Computed values

compound  space group  theory  DMC correction to the cohesive energy [eV per atom]
Be2Si2As3P  C2, #5  diffusion Monte Carlo on cohesion (with LDA's fixed nodes, against r2SCAN)  -0.10
K6MgCl8  Fm-3m, #225  diffusion Monte Carlo on cohesion (with LDA's fixed nodes, against r2SCAN)  0.07
Ca3(BO3)P  P63/mmc  diffusion Monte Carlo on cohesion (with LDA's fixed nodes, against r2SCAN)  -0.16
As2TeSe2  C2/m, #12  diffusion Monte Carlo on cohesion (with LDA's fixed nodes, against r2SCAN)  -0.06